Computed values

Task: estimate the DFT-PBEsol result for AlGaN2 in Pmn21 ((100) plane strained biaxially by -3%).
Answer: lattice parameter a 3.218 Å, length of lattice vector b 5.286 Å, cell parameter along the c axis 4.940 Å, volumetric mass density 4.930 g/cm³, avg. NN distance rNN 1.878 Å and shortest N–neighbor distance in the first coordination shell 1.858 Å